compound	system	functional	remark	nuclear quadrupole coupling constant C_Q of ¹⁷O [MHz]
low-density non-crystalline InGaZnO4 (mass density 5.53 g/cm³)	O atom (bonded to 1 Ga and 2 Zn; 3.75 Å from the defect) at interstitial H (charge +1; as a hydroxyl; nearest metals Zn at 2.4 Å, Ga at 2.6 Å, Ga at 2.6 Å, In at 3.1 Å and Zn at 3.2 Å)	HSE06 on r2SCAN geometries	such values missed their lab check; a learned potential made the glass	-3.96